DFT results

Within ωB97X-D3(BJ), gaseous WO2Cl2 (name: dichlorodioxotungsten) is found to have a ZPE of 0.255 eV, a lowest harmonic frequency of 117 1/cm and a highest vibrational frequency in the harmonic approximation of 1093 1/cm.
TaH2(NH2)Cp2 adsorbed on N-terminated ε-TaN(10-11) was studied in rev-vdW-DF2, where its minimum adsorbate–surface Ta–N distance equals 2.21 Å, its d_min(Ta_ads-Ta_surf) equals 2.96 Å, its minimum adsorbate–surface C–Ta distance equals 2.38 Å, its minimum adsorbate–surface H–Ta distance equals 1.84 Å, its minimum adsorbate–surface N–Ta distance equals 2.25 Å and its maximum C-C bond length within the adsorbate equals 1.46 Å.
Within ωB97M-V//ωB97X-D3(BJ), gaseous EtCp (name: ethylcyclopentadienyl radical) (remark: not checked against measurements) is found to have a VEA of 1.41 eV and a VDE of the anion of 1.88 eV.
Within r2SCAN + SOC, CrB-type YGe (after r2SCAN structural relaxation, unit cell with c < a < b) is found to have a vF (Fermi-surface average) of 5.57 ×10⁵ m/s.
An atomic Cl adsorbate on the (111)-oriented surface of copper (space group Fm-3m) (non-reconstructed (332) vicinal, 11.7 Å terraces separated by close-packed type-B steps with triangular microfacets, Cl at the step in 2-fold coordination with edge Cu, Cl–Cl spacing 7.6 Å along the step) was studied in r2SCAN+rVV10 on rescaled PBEsol geometries (remark: not checked against measurements), where its E − E(most stable terrace site) equals -0.27 eV.
An In atom (with a share of the trapped electrons; neighbours O at 2.12, 2.15, 2.18 and 2.62 Å; nearest metal In at 2.72 Å; 2.85 Å from the defect) at interstitial H (charge -1; as a hydroxyl; nearest metals Ga at 2.4 Å, In at 2.5 Å, In at 2.8 Å, Ga at 2.9 Å and Ga at 3.0 Å) in amorphous oxide of In and Ga in the atomic ratio 1:2 was studied in HSE06 ΔSCF on r2SCAN geometries (remark: not checked against measurements; a learned potential made the glass; it may ionize in a larger cell; metals trap two of the electrons, and in HSE06 such forms are almost never as stable as charge +1; without the cell's charged background, about 0.2 eV higher per unit of positive charge), where its In 3d binding energy relative to the average for indium in the defect-free film equals -0.90 eV.
hexagonal nickel nitride was studied in rev-vdW-DF2, where its minimum Ni-Ni distance equals 2.619 Å and its closest N-Ni contact equals 1.875 Å.
carbon at the Σ19 (116)[1-10] symmetric tilt boundary of body-centered cubic Mo (0.61 nm² per solute atom) was studied in r²SCAN (remark: only its sign was checked against measurements), where its effect of solute on work of separation, per solute atom, Rice-Wang (positive = cohesion-enhancing, negative = embrittling), without solute rearrangement to other surface sites equals 0.08 eV and its solute-induced change in work of separation, without solute migration to a more stable surface site equals 0.02 J m⁻².
the reaction Cu(iPr-amd)* → Cu(CH3CH(CH2)NC(CH3)NCH(CH3)CH3)* + H* on Al-terminated θ-CuAl2(001) precovered with 6.6 CH3 per nm² (1.83 nm² cell, iPr-amd: N,N'-diisopropylacetamidinate) was studied in harmonic transition-state theory on r2SCAN+rVV10//rev-vdW-DF2 (remark: the same calculation in rev-vdW-DF2 missed its lab check on clean surfaces' barriers; the surface itself rearranges; the layer rearranges into a higher form than its reference, and a lower one may exist; may be too fast, as any rise to the separated fragments isn't counted), where its base-10 logarithm of the forward reaction rate constant in s⁻¹ at 200 °C equals -3.9, its base-10 logarithm of the forward reaction rate constant in s⁻¹ at 300 °C equals -1.0, its base-10 logarithm of the forward reaction rate constant in s⁻¹ at 400 °C equals 1.0 and its log10(reaction probability per collision from the gas) at 300 °C, site blocking by the layer ignored equals 0.0.
The band of the wag of NH2 bonded to Ga (mixed with the torsion of NH3 bonded to Ga; the 2nd highest in wavenumber of 3 such; 3 modes per cell) on GaN(0001) with Ga on-top site coverages θ(NH2) = 0.75 and θ(NH3) = 0.25 (supercell cross-section 1.0 nm²) was studied in r2SCAN+rVV10 (remark: the slab has an unscreened polarization field), where its position of the band's lowest-lying mode in the harmonic approximation equals 634 1/cm, its harmonic frequency ω of the band's highest-frequency mode equals 655 1/cm, its harmonic vibrational wavenumber for light polarised along the surface normal equals 655 1/cm and its ν̃_harm for in-plane polarised light equals 635 1/cm.
the elementary step Al(CH2CHCH2)(CH3)* → Al(CH3)* + CH2CHCH2* on RhAl(110) with mixed Al/Rh termination was studied in RPBE//rev-vdW-DF2, where its activation energy from the adsorbed reactant equals 0.15 eV.
Within HSE, P on the Ga site in cubic gallium(III) arsenide (lowest formation energy configuration for each q) is found to have a triply degenerate eigenvalue of the elastic dipole tensor (q = +2, EF = Ev, > 0 for dilatation of the crystal) of 0.3 eV.
tungsten diselenide (space group P6_3/mmc) (2H, uniaxial tensile stress along [0001]) was studied in r2SCAN+rVV10, where its d(W–Se) of the most stretched bond at tensile strain ε = 0% equals 2.531 Å, its d(W–Se) of the most stretched bond at tensile strain ε = 1% equals 2.532 Å, its d(W–Se) of the most stretched bond at tensile strain ε = 2.5% equals 2.532 Å, its d(W–Se) of the most stretched bond at tensile strain ε = 5% equals 2.533 Å, its d(W–Se) of the most stretched bond at tensile strain ε = 7.5% equals 2.533 Å and its d(W–Se) of the most stretched bond at tensile strain ε = 8.8% equals 2.533 Å.
A Si atom (in C3H9Si; bonded to 3 C, and to O of the surface) of the adsorbed product of the step SiMe3(NMe2) → SiMe3* + NMe2* on bare (-111) surface of monoclinic HfO2 (θ = 0.76 nm⁻²) was studied in r2SCAN ΔSCF on r2SCAN+rVV10 geometries (remark: not checked against measurements; the product may have lower forms), where its binding-energy shift ΔEB of the Si 2p3/2 level from that of Si bound to N and 3 C in gaseous (CH3)3SiN(CH3)2 equals 0.22 eV, its initial-state part of the Si 2p3/2 shift (relative to Si bonded to N and 3 C in gaseous SiMe3(NMe2)) equals 1.15 eV and its final-state (screening) part of the Si 2p3/2 shift (relative to Si bonded to N and 3 C in gaseous SiMe3(NMe2)) equals -0.93 eV.
Within HISS, H_i in a-In-Ga-Zn-O (In:Ga:Zn = 10:1:1) (remark: a learned potential made the glass; leaves out levels buried in the valence band) is found to have a standard deviation among sites of the filled Kohn-Sham level of hydrogen, charge state -1 of 0.20 eV.
Within r2SCAN-D4//ωB97X-D3(BJ), the capture of a free electron by vapor-phase CoF2(NH2) with dissociation to CoF2⁻ + NH2 (remark: not checked against measurements) is found to have an Eth (thermochemical, 0 K) of 0.05 eV.
Within DD-RSH-CAM, Li on the Si site in GeSi3 (space group P-4m2) (chemically ordered alloy, 2g lattice site, coordination shell of 2 Si and 2 Ge with mean radius 2.38 Å) (remark: a charge may not be stable; this method missed its lab check on levels) is found to have a free-to-bound emission linewidth at 300 K (hole capture in charge state -1) of 0.24 eV.
Within RPBE-D3//r2SCAN+rVV10, EtCOOH adsorbed on hydroxylated anatase TiO2(001), with 4.7 terminal OH per nm² (non-dissociative adsorption, θ = 0.78 nm⁻²) (remark: not checked against measurements; the real surface's reconstruction is left out) is found to have an E_slab+ads − E_slab − E_ads,free of -0.57 eV.
Hg on the Al site in w-aluminum nitride (lowest formation energy configuration for each q) was studied in HSE (remark: not checked against measurements), where its formation energy relative to the unstrained crystal at -1.5% hydrostatic volume strain, defect charge 0 equals 221 meV, its formation energy relative to the unstrained crystal at +1.5% hydrostatic volume strain, defect charge 0 equals -216 meV, its E_form(ε_biax = -2%) − E_form(ε_biax = 0), (001) plane, q = 0 equals 509 meV, its E_form(ε_biax = +2%) − E_form(ε_biax = 0), (001) plane, q = 0 equals -499 meV, its ΔE_form (-1% strain, uniaxial stress ∥ [100], q = 0, most stable orientation) equals 88 meV and its ΔE_form (+1% strain, uniaxial stress ∥ [100], q = 0, most stable orientation) equals -92 meV.
Hf(NMe2)4 adsorbed on fluorinated β-Ga2O3(010), with 2.9 terminal F and 8.7 bridging F per nm² (coverage 0.73 per nm², intact) was studied in rev-vdW-DF2//r2SCAN+rVV10 (remark: not checked against measurements; the surface is metastable, as it has a lower form; a bond of the surface opens), where its E_slab+ads − E_slab − E_ads,free equals -3.36 eV.
An isolated 0.73 nm thick (111) slab of tungsten (space group Im-3m) (8 ML, T = 300 K, I ∥ [1-21]) was studied in PBEsol + non-self-consistent spin-orbit coupling on rescaled r2SCAN geometries (remark: not checked against measurements; functionals differ widely on its moments), where its ballistic conductance per unit width equals 6.15 G₀/nm, its ballistic electrical conductance divided by cross-section area equals 0.653 ×10¹⁵ S/m², its ballistic conductance per unit area relative to bulk equals 0.762 and its σ/σ_bulk (same constant τ) equals 0.188.
The reaction Sc* + 3 F* → Sc vacancy + ScF3(g) at a top Sc atom (originally bonded to 5 F) on ScF3(100) at its fivefold site (1.62 nm² cell) was studied in ωB97M-V//r2SCAN+rVV10 (remark: not checked against measurements; the vacancy's form may be peculiar to r2SCAN+rVV10), where its desorption energy of the volatile etch product equals 5.45 eV.
the gas-phase dissociative electron attachment e⁻ + Fe(CO)4(CNMe) → Fe(CO)4⁻ + CNMe (CNMe: methyl isocyanide) was studied in B2GP-PLYP-D3(BJ)//ωB97X-D3(BJ) (remark: not checked against measurements; the double hybrid and the other functionals disagree; spin-contaminated), where its Eth (thermochemical, 0 K) equals 1.51 eV.
Within optB88-vdW//rev-vdW-DF2, *CHC(CF3)O + *O → *CC(CF3)O + *OH on Rh(111) (remark: not checked against measurements) is found to have a surface reaction energy ΔE, each adsorbate in its own cell of 0.27 eV.